Computed values

We ran DFT (PBEsol) on Si-I (001) (16.3 Å film, hydrogen-capped) and found that its distance between the slab's top and bottom atomic planes, not counting H is 14.87 Å and its minimum pair distance r_min (H atoms omitted) is 2.338 Å.
When diamond-cubic Ge (001) (4.3 Å film, hydrogen-capped) is calculated with DFT (PBE), the distance between the slab's top and bottom atomic planes, not counting H is 2.777 Å and the minimum pair distance r_min (H atoms omitted) is 2.465 Å.
When wurtzite Si0.5Ge0.5 (11-20) (P6_3mc) (11.9 Å film, hydrogen-capped) is calculated with DFT (PBE), the distance between the slab's top and bottom atomic planes, not counting H is 9.814 Å and the minimum pair distance r_min (H atoms omitted) is 2.408 Å.